Simulation summary

Cd2Zn5S6Se (space group R3m)
functional: Stillinger-Weber (force field)
volume: 21.5 Å³/atom